{"compound": "amorphous WO3 with 4.1 OH per nm² (a model of tungsten's native oxide) versus methylated amorphous SiO2 (a model of SiOCH), with 2.8 Si-CH3 and 1.4 OH per nm²", "system": "initial uptake of bis(ethylcyclopentadienyl)ruthenium after the inhibitor butylphosphonic acid (100 Pa; a layer with a one-molecule gap in each cell wherever it stays, which leaves SiOCH with none), precursor at 10 Pa", "method": "transition-state theory on r2SCAN+rVV10 (no better than guessing on published processes)", "remark": "this method missed its lab check on sticking probabilities; first steps on ideal surfaces, not a film's selectivity; one patch of a glass that a learned potential made; the limits are for a further step that takes 1 s or no time; the slab may have a lower form; this approach missed its lab check on selectivity; uptake on SiOCH may be too high; uptake on oxidised W is rough", "lower limit of log10(uptake rate on oxidized W / uptake rate on SiOCH) at 150 °C": 12.8, "upper end of the estimated range of log10 of the oxidized W to SiOCH uptake rate ratio at 150 °C": 22.8}